Simulation summary

HfRuNiSi2 (I-4m2), (1 0 0) surface, 7.6 Å film
functional: r²SCAN+rVV10
work function: 4.67 eV

IrNi4Zn5 (P4/mmm), (1 1 0) surface, 6.2 Å film
functional: DFT (LDA)
work function: 4.98 eV

Pt2GeSn (Pmmn), (0 0 1) surface, 13.7 Å film
functional: hybrid DFT (HSE06)
remark: doubtful
work function: 4.50 eV

Hf5RuRh4, (110) film, about 9 Å thick
functional: DFT (PBEsol)
work function: 4.16 eV

AuZn (P2_13), (0 0 1) surface, 7.5 Å film
functional: HISS+SOC
work function: 4.78 eV

SrNi4P2 (Cmmm), (110) surface, 14.9 Å film
functional: WC
work function: 4.20 eV

MgLa2Al (P4/mmm), (110) surface, 8.0 Å film
functional: TASK
remark: doubtful: the cells may differ in a second way, such as a distortion that only some of them made, so their differences needn't come from the stated change
work function: 2.88 eV

TaMoFe4 (P-3m1), (10-10) surface, 4.0 Å film
functional: PBEsol+SOC
work function: 4.42 eV

Ti4IrCu, (110) surface slab, about 8 Å thick
functional: vdW-DF
work function: 3.58 eV

Ta2Al, (101) film, about 10 Å thick, with Ga for the outermost Al
functional: hybrid DFT (HSE06)
work function: 4.09 eV

face-centered cubic platinum, (0 0 1) surface, 9.8 Å film
functional: r²SCAN+SOC
work function: 5.69 eV
experiment: Pt (Fm-3m): work function = 5.64 eV (polycrystal, photoelectric effect)

La5Ga4Al (P4/mmm), (101) surface, 14.6 Å film
functional: DFT (r2SCAN)
work function: 3.22 eV

ScAu3 (Pmmn), (0 0 1) surface, 5.0 Å film
functional: DFT (r2SCAN)
work function: 4.50 eV

NbRh (Pmma), (0 0 1) surface, 4.8 Å film
functional: hybrid DFT (HSE06)
work function: 4.32 eV

MgTi4N5 (Immm), (0 0 1) surface, 14.9 Å film
functional: r²SCAN+rVV10
work function: 3.26 eV

RuCuGa2 (P4/mmm), (110) surface, 8.8 Å film
functional: TM
work function: 4.73 eV